Simulation summary

Calculations on gaseous SnMe3(NEt2)⁻ (doublet, anion of: (diethylamido)trimethyltin) with ωB97X-D3(BJ) (remark: the ion is at best metastable) yield a ∠(C–Sn–N)_max of 166 °.
With ωB97X-D3(BJ), we obtain for gaseous SnMe3(NCO)⁻ (doublet, anion of: (isocyanato)trimethyltin) a ∠(C–Sn–N)_max of 166 °.
With ωB97X-D3(BJ), we obtain for gaseous SnMe3(NHMe)⁻ (doublet, anion of: trimethyl(methylamido)tin) (remark: the ion is at best metastable) a ∠(C–Sn–N)_max of 167 °.